Simulation summary

Heusler ScCu2In / DFT-r2SCAN (remark: not checked against measurements) / electron-phonon coupling constant λ: 0.292 / transport electron-phonon coupling constant λtr: 0.324 / ω_log: 13.5 meV
MgCu2 (space group Fd-3m) / DFT-r2SCAN (remark: not checked against measurements) / electron-phonon coupling constant λ: 0.253 / transport electron-phonon coupling constant λtr: 0.243 / ω_log: 16.7 meV